Task: estimate the SevenNet-l3i5 (machine-learned potential) result for Ag₂BrI in #12 (+1.2% shear strain between [010] and [100]).
Answer: energy relative to the unstrained cell 0.069 meV/atom and shear stress 0.068 GPa

Task: estimate the EAM (force field) result for Co₅AgCu₂ in #6 (-0.8% biaxial strain in the (100) plane).
Answer: energy relative to the unstrained cell 1.046 meV/atom and mean in-plane stress, positive in tension -1.725 GPa

Q: What does CHGNet 0.3.0 (machine-learned potential) give for CuPt-ordered In₂AsSb (+0.75% biaxial strain in the (10-10) plane)?
A: The energy relative to the unstrained cell is 0.028 meV/atom and the mean in-plane stress, positive in tension is -0.006 GPa.

Q: What does rigid-ion Morse (force field) give for rutile SnO₂ (+1.5% uniaxial strain along [001])?
A: The energy relative to the unstrained cell is 2.862 meV/atom and the uniaxial stress, positive in tension is 5.093 GPa.

Task: estimate the DFT-PBE result for Ru2Co2CuAl3 in P2/m (+3% biaxial strain in the (001) plane, other dimensions held) (remark: doubtful).
Answer: energy relative to the unstrained cell 27.37 meV/atom

Task: estimate the revPBE result for Ga₂AlN₃ in #156 (+0.8% uniaxial strain along [0001]).
Answer: energy relative to the unstrained cell 0.793 meV/atom and uniaxial stress, positive in tension 2.754 GPa

Task: estimate the rigid-ion Morse (force field) result for MgZn3O4 in Amm2 (-2.4% uniaxial strain along [010], other dimensions held).
Answer: energy relative to the unstrained cell 4.649 meV/atom and uniaxial stress, positive in tension -5.360 GPa

Q: What does MACE-MPA-0 (machine-learned potential) give for MgCdSn2O6 in R3 (+2% uniaxial strain along [1-100], other dimensions held)?
A: The energy relative to the unstrained cell is 3.903 meV/atom and the uniaxial stress, positive in tension is 4.920 GPa.